PBEsol predicts that a two-dimensional structure of As2 Ge1 Pb1 (on the lattice of PbSiAs2) has a near-Fermi-level density of states (DOS, window half-width ≈ 0.2 eV) of 0.190 states/eV per atom.
PBE gives a two-dimensional structure of S4 Sn1 V1 (+0.75% biaxial strain in its plane) a near-Fermi-level density of states (DOS, window half-width ≈ 0.2 eV) of 0.398 states/eV per atom, a spin polarization near E_F of 64.88 %, a largest atomic spin magnetic moment of 0.742 μ_B, an elastic strain energy of 1.057 meV atom⁻¹ and a mean normal membrane stress (tension positive) of 0.627 N/m.